Simulation summary

[r2SCAN+rVV10 on rescaled r2SCAN geometries] molybdenum silicide (MoSi2) [I4/mmm], F at a vacancy trap on the Si sublattice (remark: not checked against measurements): log10 of the vacancies per host atom needed to trap half of the F (100 °C) = -58.4, log10 of the vacancies per host atom needed to trap half of the F (400 °C) = -32.5, log10 of the vacancies per host atom needed to trap half of the F (800 °C) = -20.4
[PBEsol on rescaled r2SCAN geometries] niobium boride (NbB2) [P6/mmm], F at a vacancy trap on the B sublattice (remark: not checked against measurements; the real crystal is probably full of vacancies, unlike this ideal one): log10 of the vacancies per host atom needed to trap half of the F (100 °C) = -31.5, log10 of the vacancies per host atom needed to trap half of the F (400 °C) = -17.9, log10 of the vacancies per host atom needed to trap half of the F (800 °C) = -11.6